DFT results

Task: estimate the HSE06 hybrid DFT result for MgCo2Cl6 (C2/m, #12).
Answer: calculated least direct gap 4.51 eV

Q: What does HSE06 hybrid DFT give for Ca3SmSb3 (Cc, #9) (remark: 4f levels left out)?
A: The calculated least direct gap is 1.13 eV, the calculated band gap with spin-orbit coupling is 0.69 eV and the calculated least direct gap with spin-orbit coupling is 0.95 eV.